DFT results

| Crystal | Space group | System | Theory | Remark | Result | expt. |
|---|---|---|---|---|---|---|
| zirconium oxide (ZrO$_{2}$) | P4$_{2}$/nmc, no. 137 | - | DFT (PBEsol) | - | elastic constant C44 34.26 GPa; Poisson's ratio (Hill average) 0.322; longitudinal speed of sound in a polycrystal 6.906 km/s; transverse speed of sound in a polycrystal 3.538 km/s; elastic Debye temperature 528.9 K | Poisson's ratio 0.31 (298 K, partially stabilised with 3 mol% Y2O3); ZrO2 (phase not stated): longitudinal speed of sound 7020 m/s (ceramic, sample density 5.70 g/cm3), transverse speed of sound 3660 m/s (ceramic, sample density 5.70 g/cm3) |
| ScGaN2 | Pmc21 | - | DFT (PBEsol) | - | volume 12.7 Å³ per atom | - |
| FeTa$_{2}$W | P4/mmm, no. 123 | - | r2SCAN meta-GGA | - | volume 15.7 Å³ per atom | - |
| MgAuB4 | P6/mmm | 2 + 2 superlattice | WC | - | volume 10.0 Å³ per atom | - |
| Ge$_{2}$TaV$_{2}$Zr | P4mm, no. 99 | - | r2SCAN meta-GGA | - | energy of formation -0.59 eV per atom | - |
| SrNiPdGaSi | P4/nmm | 1 + 1 superlattice | SevenNet-0 (machine-learned potential) | - | shear modulus (Hill average) 18.89 GPa; Young's modulus (Hill average) 52.86 GPa; elastic constant C11 112.0 GPa; elastic constant C12 64.15 GPa; elastic constant C13 80.66 GPa; elastic constant C33 121.8 GPa | - |
| delafossite copper(I) aluminate | R$\bar{3}$m, no. 166 | - | HSE06 hybrid DFT | - | calculated band gap 3.49 eV | - |
| Mg2Au4AlGa | P-6m2 | 2 + 2 superlattice | DFT (PBEsol) | - | volume 17.9 Å³ per atom | - |
| Bi$_{2}$O$_{8}$TaV | I$\bar{4}$m2, no. 119 | (1,1) superlattice | SevenNet-0 (machine-learned potential) | - | volume 15.5 Å³ per atom | - |
| CoNiPt$_{4}$ | P4/nmm, no. 129 | - | r2SCAN meta-GGA | - | density of states within about 0.4 eV of the Fermi level 0.871 states/eV per atom; spin polarisation near the Fermi level -53.22 %; largest spin moment on one atom 2.260 μB | - |
| ZnGePSb | Cc | - | MS0 | - | hole mass (harmonic mean over directions) 0.129 m_e | - |
| B2AsP | P-4m2 | 3 + 3 superlattice | r2SCAN meta-GGA | - | hole mass (harmonic mean over directions) 0.252 m_e; median energy of the optical transitions 6.217 eV | - |
| Co$_{3}$Ni$_{4}$Ru$_{3}$Y$_{2}$ | P6/mmm, no. 191 | (2,2) superlattice | DFT (PBEsol) | - | volume 14.1 Å³ per atom | - |
| ordered SrCuAl$_{0.5}$Ga$_{0.5}$N | P4mm, no. 99 | (1,1) superlattice | r2SCAN meta-GGA | - | volume 17.2 Å³ per atom | - |
| alpha-gallium(III) nitride | - | - | vdW-DF-cx | - | elastic Debye temperature 614.1 K | Debye temperature 600 K (298 K) |
| Ga$_{3}$IrRh$_{2}$ | P4/mmm, no. 123 | - | DFT (PBEsol) | - | volume 13.5 Å³ per atom | - |
| Fe$_{3}$IrTi$_{4}$ | P4/mmm, no. 123 | - | BEEF-vdW | - | net moment 0.08 μB per atom | - |
| Bi$_{2}$O$_{8}$SbV | P2/c, no. 13 | (2,2) superlattice | DFT-LDA | - | mean electron mass 1.00 electron masses | - |
| NNb$_{2}$P | P6$_{3}$/mmc, no. 194 | - | rSCAN | - | density of states within about 0.4 eV of the Fermi level 0.527 states/eV per atom | - |
| Ir$_{2}$Mg$_{2}$TiVZn$_{2}$ | P$\bar{4}$m2, no. 115 | (1,1) superlattice | SG4 | - | energy of formation -0.32 eV per atom | - |
| HSe$_{2}$V | - | sheet, bilayer, 180° twist, Se on top of H | TASK | - | ionization potential 5.71 eV | - |
| IrNi$_{4}$ | I4/m, no. 87 | - | MS-B86bl | doubtful: it includes the strain energy of another functional's geometry | energy of formation 0.02 eV per atom | - |
| C$_{2}$NbV | Pmmn, no. 59 | (2,2) superlattice | HSE06 hybrid DFT | - | energy of formation -0.57 eV per atom | - |
| ordered Ta$_{0.5}$Nb$_{0.5}$FeNi$_{2}$ | Pmma, no. 51 | (2,2) superlattice | DFT (PBEsol) | - | net moment 0.20 μB per atom | - |